First-principles data

formula; symmetry; case; theory; result; measured
NbSc₂MgO₅N; P1; -; r²SCAN; V/N 11 A^3/atom; -
B20 NiSi; P213; -; derived from the RPA on the volume (on r2SCAN's orbitals); density calculated in the random-phase approximation 6.31 g cm⁻³; NiSi (Pnma): density 5.99 g/cm³
MnGaAlTe4; P-1; -; r2SCAN+rVV10; "rigidity modulus 12 GPa; modulus of elasticity in tension 29 GPa"; -
Mn₂MgLi₅N₃S; Pc; -; HSE; calculated band gap E_g 2.4 eV; -
W₂Ni₂Cu₃CaO₁₂; Pn3̄; -; r2SCAN+U; calculated lowest direct bandgap 1.90 eV; -
MgFe₂C₄O₁₂; P1̄; -; r2SCAN+U; V/N 10 A^3/atom; -
Nb₇Ge₃; Pnma; -; r²SCAN; "mass per unit volume 8.35 g cm⁻³; formation energy ΔE_cp relative to the most competing phases -2 meV atom⁻¹; atomisation energy per atom 6.13 eV per atom; density of states at the Fermi level 0.39 per eV per atom"; -
PNO₅; P2₁; -; r2SCAN+rVV10; V/N 12 A^3/atom; -
InAcTe₂; I4₁/amd; -; rev-vdW-DF2; V/N 38 A^3/atom; -
MgSiO₅Te; R3̄; -; r2SCAN+rVV10; V/N 14 A^3/atom; -
PdBe₂Br₆; C2/m; -; optB86b-vdW; "inter-chain binding energy per unit length 134 meV/Å; energy of the isolated chain relative to the most stable bulk phase 148 meV/Å"; -
Cr₂TiZrGe₂; Pmn2₁; -; r²SCAN; V/N 16 A^3/atom; -
Mn₂Li₂F₇; P1̄; -; r2SCAN+U; V/N 13 A^3/atom; -
CuPdMo₂; Pmma; -; r²SCAN; magnetic moment 0.0 μB/atom; -
Al2N; P3m1; -; r²SCAN; "mass per unit volume 2.96 g cm⁻³; formation energy ΔE_cp relative to the most competing phases 47 meV atom⁻¹; atomisation energy per atom 5.03 eV per atom; density of states at the Fermi level 0.13 per eV per atom"; -
RhC₂O₅; R32; -; r2SCAN+rVV10; "mass per unit volume 3.13 g cm⁻³; formation energy ΔE_cp relative to the most competing phases 67 meV atom⁻¹; atomisation energy per atom 5.60 eV per atom"; -
Fe₂MgY; P6₃/mmc; -; r²SCAN; "mass per unit volume 4.84 g cm⁻³; formation energy ΔE_cp relative to the most competing phases 356 meV atom⁻¹; atomisation energy per atom 3.49 eV per atom; density of states at the Fermi level 0.76 per eV per atom"; -
Co₄MnW₃B₄; Pm; (111̄) surface plane; r²SCAN; surface energy γ 3.4 J/m²; -
SnRuFeMn; I4̄m2; -; r²SCAN; "mass per unit volume 9.22 g cm⁻³; formation energy ΔE_cp relative to the most competing phases 124 meV atom⁻¹; atomisation energy per atom 4.39 eV per atom; density of states at the Fermi level 0.63 per eV per atom"; -
Hf₂Au₂O₅; P2/m; -; r²SCAN; V/N 14 A^3/atom; -
AlMnO₂; R3̄m; (011̄2) surface plane; r²SCAN; E_vac − E_VBM 3.2 eV; -
WGaLaO₆; P2₁/c; -; r²SCAN; V/N 12 A^3/atom; -
TiW4Si3; I4/mcm; (112) surface; r²SCAN; work function 4.1 eV; -
CuTiTaO5; P21/c; -; r²SCAN; magnetic moment 0.0 μB/atom; -
Pb₂TlO₂I; P2₁/m; -; r2SCAN+rVV10; "rigidity modulus 13 GPa; modulus of elasticity in tension 33 GPa"; -
GaNiS₂; P3̄m1; double counting: fixed, bands: pbesol, kelvin: 600; PBEsol+DMFT at 600 K with a fixed double counting, paramagnetic; "calculated paramagnetic-phase band gap from dynamical mean-field theory 0.0 eV; DMFT mass enhancement 1.85; electronic specific heat coefficient γ per formula unit from dynamical mean-field theory 9.2 mJ/(mol K²); largest long-lived local moment along one axis in paramagnetic DMFT 0.25 μB; largest equal-time local moment ⟨m_z²⟩^(1/2) from dynamical mean-field theory (DMFT) 1.02 μB"; -
InZr; P4/mmm; -; r²SCAN; magnetic moment 0.0 μB/atom; -
SiO; Cmcm; -; HSE; calculated lowest direct bandgap 1.02 eV; -
Mn₄Ti₅; P3̄1m; -; r²SCAN; "mass per unit volume 5.64 g cm⁻³; formation energy ΔE_cp relative to the most competing phases 10 meV atom⁻¹; atomisation energy per atom 4.14 eV per atom; density of states at the Fermi level 1.12 per eV per atom"; -
Sn2MoTe5; P-1; -; r2SCAN+rVV10; V/N 30 A^3/atom; -
MoNi₂S₅; P3m1; -; r2SCAN+rVV10; V/N 16 A^3/atom; -
LiCaCuS2; P3m1; -; r2SCANh; calculated band gap E_g 2.9 eV; -